First-principles data

Task: estimate the HSE result for Pb4SeTe3 (Cmmm, No. 65) (remark: without LO-TO splitting).
Answer: top zone-centre optical mode 115 cm^-1

Task: estimate the PET-OMat-S (machine-learned potential) result for YAg2Si2 (I4/mmm, No. 139) (remark: without LO-TO splitting).
Answer: top zone-centre optical mode 462 cm^-1

Q: What does SOGGA11 give for WRh2Cu (Pmmm, No. 47) (remark: without LO-TO splitting)?
A: The top zone-centre optical mode is 218 cm^-1.

Task: estimate the PET-MAD-S 1.6 (machine-learned potential) result for YAuIn (P-62m) (remark: without LO-TO splitting).
Answer: top zone-centre optical mode 159 cm^-1